TiN(111), with a full layer of O in the places of the next N, and H on one O in three, carrying the product of O-H* + CoCp2 → O-Co(C5H5)* + CpH, reaction Co(C5H5)* + H2 → CoH* + CpH, simulation cell cross-section 0.93 nm² by r²SCAN+rVV10 (remark: not checked against measurements; the precursor's own reaction is doubtful; the reference surface isn't in its lowest form) => desorption energy E_des of the gas-phase product 1.28 eV
amorphous HfO2 with 6.7 OH sites per square nanometer on which Ru(dmbd)(CO)3 has released CO to leave adsorbed Ru(dmbd)(CO)2, reaction Ru(dmbd)(CO)2* + H2 → Ru(dmbd)(CO)(H2)* + CO, simulation cell cross-section 1.19 nm² by r²SCAN+rVV10 (remark: not checked against measurements; one patch of a glass that a learned potential made; the precursor's own reaction is doubtful) => desorption energy E_des of the gas-phase product 0.27 eV
amorphous Ta2O5 with 4.7 OH per nm², carrying the product of O-H* + Ru(acac)3 → O-Ru(acac)2* + Hacac, reaction Ru(acac)2* + H2 → RuH(acac)* + Hacac, simulation cell cross-section 1.27 nm² by rev-vdW-DF2//r²SCAN+rVV10 (remark: not checked against measurements; one patch of a glass that a learned potential made; the slab has a lower form) => desorption energy E_des of the gas-phase product 0.54 eV
bare C54-TiSi2(001), reaction C6H9* + H2O → hexyne + OH* at a full inhibitor layer of 3-hexyne (bound by hexyne → C6H9* + H*; 2.6 per nm²), 1.57 nm² cell by r²SCAN+rVV10 (remark: this method missed its lab check on layers' densities and losses; the slab has a lower form) => desorption energy E_des of the gas-phase product 1.63 eV